Calculated properties

Task: estimate the r2SCAN result for Rh6Ir2Cu in C2/m, #12.
Answer: Vzz(Cu) 0.53 ×10²¹ V/m², EFG asymmetry parameter η at the Cu site 0.62, magnitude of e²qQ/h at the Cu site 2.81 MHz and highest ν_NQR(Cu) 1.49 MHz

Task: estimate the r2SCAN result for YbMn6Ge6 in Amm2, #38.
Answer: ΔEf -0.3 eV atom⁻¹

Task: estimate the r2SCAN result for YInSi in Cmcm.
Answer: second-order elastic constant C11 119 GPa, second-order elastic constant C12 50.1 GPa, second-order elastic constant C13 55.1 GPa, second-order elastic constant C22 92.8 GPa, second-order elastic constant C23 46.5 GPa and second-order elastic constant C33 131 GPa

Q: What does r2SCAN+rVV10 give for CsTlCuCl4 in P21/m?
A: The convex hull distance ΔE_hull is 35 meV per atom, the cohesive energy of the solid is 3.16 eV atom⁻¹, the crystallographic density Dx is 4.44 g/cm3 and the energy of formation including the spin-orbit interaction is -1.343 eV atom⁻¹.

Q: What does r2SCAN with spin–orbit coupling give for SrGeTeO6 in P312, #149?
A: The valence-band spin-splitting energy is 2 meV and the spin-orbit-induced spin splitting in the conduction band is 0.00 meV.

Q: What does r2SCAN give for Ho2Ni2Sn in P4/mbm, #127?
A: The Im ε_inter at ħω = 3 eV is 12 and the Im ε_inter at ħω = 5 eV is 7.1.

Task: estimate the r2SCAN result for Ba5Ag in C2/m, #12.
Answer: second-order elastic constant C11 23.1 GPa, second-order elastic constant C12 4.9 GPa, second-order elastic constant C13 5.4 GPa, second-order elastic constant C22 25.0 GPa, second-order elastic constant C23 3.0 GPa and second-order elastic constant C33 21.4 GPa

Task: estimate the r2SCAN+rVV10 result for C5H13N3O3 in P-1.
Answer: C 2p PDOS per atom integrated over occupied states 2.9, carbon 2p band centre (filled states only, valence band top at zero) -4.08 eV, H 1s PDOS per atom integrated over occupied states 0.7, hydrogen 1s band centre (filled states only, valence band top at zero) -5.06 eV, O 2p PDOS per atom integrated over occupied states 4.5 and oxygen 2p band centre (filled states only, valence band top at zero) -2.87 eV

Q: What does r2SCAN+U+rVV10 give for CoIrCl6 in P1, #1?
A: The electronic DOS at the Fermi energy is 0.60 per eV per atom.

Task: estimate the r2SCAN result for silver sulfate in Fd-3m, #227.
Answer: average volume of silver atoms by Bader partitioning 16.6 Å^3, average volume of sulfur atoms by Bader partitioning 3.5 Å^3 and average volume of oxygen atoms by Bader partitioning 12.7 Å^3

Task: estimate the r2SCAN result for Er3Ni7B2 in P6_3/mmc, #194.
Answer: Fermi-level DOS projected onto Er 5d orbitals (per eV per Er atom) 0.42, Fermi-level DOS projected onto Ni 3d orbitals (per eV per Ni atom) 0.41 and Fermi-level DOS projected onto B 2p orbitals (per eV per B atom) 0.29

Task: estimate the r2SCAN result for BaAlNbO5 in C2/c, #15.
Answer: hole mass 6° off the bc-plane normal 1.2 mₑ, hole effective mass along b 4.5 mₑ and effective mass of holes at 6° to the c-axis 4.5 mₑ